DFT results

With hybrid DFT (HSE06), we obtain for cotunnite-type SrH2 [No. 62] a theoretical band gap of 4.1 eV.

Calculations on Er3Th [No. 221] with DFT (r2SCAN) (remark: 4f levels left out) yield a theoretical band gap of 0.0 eV.

With hybrid DFT (HSE06), we obtain for SrTeO3 [No. 160] a theoretical band gap of 2.7 eV.

With hybrid DFT (HSE06), we obtain for ZnP2S3 [No. 2] a theoretical band gap of 1.6 eV.

With vdW-DF2, we obtain for BrCl [No. 63] a theoretical band gap of 1.3 eV.

Calculations on ZnAl3ZrN5 [R3m] with hybrid DFT (HSE06) yield a theoretical band gap of 2.5 eV.

With hybrid DFT (HSE06), we obtain for Sr(PF6)F [P-1] a theoretical band gap of 9.2 eV.

Calculations on Sc2ReTc3 [No. 194] with DFT (r2SCAN) yield a theoretical band gap of 0.0 eV.

Calculations on Na2InGaO4 [I-4] with hybrid DFT (HSE06) yield a theoretical band gap of 3.6 eV.

With hybrid DFT (HSE06), we obtain for Rb2PtSe2 [No. 71] a theoretical band gap of 2.1 eV.

Calculations on SrMgSn3 [No. 107] with DFT (r2SCAN) yield a theoretical band gap of 0.0 eV.

With DFT (r2SCAN), we obtain for YbAlF5 [C2/c] a theoretical band gap of 0.1 eV.